- the gas-phase reaction cyclo[C(CH2CH3)(SiCl3)CHCHCHCH] → cyclo[C(SiCl3)CHCHCHCH] + C2H5: a collision-limit estimate on r²SCAN-D4//PBE0-D3(BJ) with Lindemann falloff (remark: not checked against measurements) upper-limit log10 k (k in s⁻¹) at 300 °C with 100 Pa of N$_2$ as bath gas -2.2